Crystal  Symmetry  Case  Functional  Ionization potential [eV]
BaCaSn (101)  Pnma  -  r2SCAN  2.56
Sr4Zr3O10 (001)  I4/mmm  -  r2SCAN  4.60
NaCl-type CaTe (100)  -  -  r2SCAN  4.85
YNiO3  Pnma  (11-2) surface  r2SCAN  5.98
ScInS3  I41/amd  (001) surface  r2SCAN  6.08
PF5 (10-10)  P6_3/mmc  -  r2SCAN+rVV10  10.24
alpha-ZnP2O6  C2/c  (110) surface  r2SCAN+rVV10  8.15
CaCr2Se4 (111)  P2/m  -  r2SCAN  4.88
NaCuS2 (001)  P2_1/c  -  r2SCAN+rVV10  2.95
Ca2H3Cl (10-11)  P-3m1  -  r2SCAN  3.99
Cd4ZnTe5  R3m  (11-20) surface  r2SCAN+rVV10  5.51
LuGaO3 (11-20)  P6_3cm  -  r2SCAN  6.21
tolovkite (IrSbS)  P2_13  (100) surface plane  r2SCAN  5.10
Cu2ZnCl4 (101)  I-42m  -  r2SCAN  5.74
Ga2SiSe (110)  I-42d  -  r2SCAN  5.22
Ba4Ti3O10 (001)  I4/mmm  -  r2SCAN+rVV10  3.21